Simulation summary

| Formula | Space group | Case | Functional | Remark | Result | experiment |
|---|---|---|---|---|---|---|
| β-Ag2Te | P21/c | (001) surface, 7.7 Å film | DFT-PBE | - | surface energy 0.06 J m⁻² | - |
| ordered InSe₀.₅S₀.₅ | Pm | As incorporated on the S sublattice (AsS) (site 2 of 2), 1 in 8 | r2SCAN+D3(BJ) | - | substitution energy E_sub 1.88 eV | - |
| anatase HfO₂(0 0 1) slab | - | 5.2 Å film | DFT-r2SCAN | - | CBM depth below vacuum 1.73 eV | HfO2 (phase not stated): electron affinity 2.7 eV |
| Cd₂Zn₃S₄Se | Cm | - | DFT-r2SCAN | - | enthalpy of formation -0.87 eV/atom | - |
| AlGaCu₂O₄(0 0 1) slab | Pnnm | 4.4 Å film | HSEsol | - | CBM depth below vacuum 3.32 eV | - |
| MgSbSe₃ | R3̄ | two-dimensional (2D) nanosheet, 2 layers | DFT-HSE06 | - | theoretical lowest direct bandgap 1.882 eV | - |
| ordered Zr₀.₇₅Ti₀.₂₅O₂ | I4̄2m | neutral Li interstitial (Liᵢ), 24-atom cell | DFT-PBE | - | max. displacement of host atoms 0.300 Å | - |
| YSc3AlInAs6 | Pmm2 | neutral As vacancy (site 3 of 6), 24-atom cell | DFT (LDA) | - | D(E) averaged from about 0.4 eV below to about 0.4 eV above EF 0.362 states/eV per atom | - |
| CSi₃ | P2/m | - | optB88-vdW | - | cell volume per atom 15.3 Å^3/atom | - |
| ScLaTe | P4/nmm | - | revPBE | doubtful: it includes the strain energy of another functional's geometry | enthalpy of formation -0.93 eV/atom | - |
| GaAs(1 1 0) slab | - | 10.2 Å film | DFT-PBE | - | ionization potential (IP) 4.94 eV | ionisation energy 5.5 eV (zinc blende, single crystal, (110) face, cleaved in UHV) |
| SrLiN | P4₂/mmc | neutral interstitial Sr (Srᵢ), 24-atom cell, from the pure elements | DFT-PBE | - | E_form 3.29 eV | - |
| RbC₂N₃ | - | (100) thin film, about 9 Å thick, with As for the outermost N | PBE0@PBE | - | ionization potential (IP) 5.47 eV | - |
| ordered Cd₀.₅Zn₀.₅S(112̄0) slab | R3m | 4.0 Å film | HSE03 | - | CBM depth below vacuum 3.42 eV | - |
| Sn | - | (100) thin film, about 12 Å thick, with In for the outermost Sn | DFT-PBEsol | - | work function Φ 4.05 eV | - |
| Ga2AlN3 | I-4m2 | - | DFT-PBEsol | - | mean clamped-ion dielectric constant 5.453; orientationally averaged refractive index in the long-wavelength limit 2.335; birefringence (ne − no) -0.005 | - |
| AlBP2 | P3m1 | (11-20) surface, 7.0 Å film | DFT-PBEsol | - | mean nearest-neighbour (NN) spacing 2.037 Å; film thickness measured between the outermost atomic centers 6.084 Å; minimum nearest-neighbour distance 1.908 Å | - |
| Sn₂GeSi₉ | Cm | - | PET-OMat-S (machine-learned potential) | - | enthalpy of formation 0.10 eV/atom | - |
| ordered W₀.₅Mo₀.₅O₃ | Pm | two-dimensional (2D) nanosheet, 2 layers | DFT (LDA) | doubtful | CBM depth below vacuum 8.30 eV | - |
| CuCdMg₄O₆ | P2/m | neutral O vacancy defect (VO) (site 3 of 4), 24-atom cell | PBE+D3 | doubtful: the moment doesn't fit the electron count, so bands are partly filled on this k-mesh | cell spin magnetic moment 0.563 Bohr magnetons; maximum site-projected spin moment 0.276 Bohr magnetons | - |
| 6R-CaSi₂ | R3̄m | La incorporated on the Ca sublattice (LaCa), 1 in 8 | SCAN | - | D(E) averaged from about 0.4 eV below to about 0.4 eV above EF 0.207 states/eV per atom | - |
| Hg₃S₂Te | P3m1 | - | Stillinger-Weber (force field) | - | cell volume per atom 27.6 Å^3/atom | - |
| B2 RuTi | Pm-3m | (110) surface, 6.5 Å film | DFT-PBE | - | work function Φ 4.57 eV | - |
| Zn₃CaO₄(0 1 0) slab | Amm2 | 11.8 Å film | PET-OMAD-S (machine-learned potential) | doubtful: the cells may differ in a second way, such as a distortion that only some of them made, so their differences needn't come from the stated change | surface energy 0.82 J m⁻² | - |